Computed values

With LDA, we obtain for Pb5C4Ge in R3m a calculated density of 9.505 g cm⁻³, a mean NN distance of 2.314 Å, a lattice parameter along the a axis of 3.793 Å, a c of 48.66 Å and a Pb-site bond distance averaged over the first neighbor shell of 2.298 Å.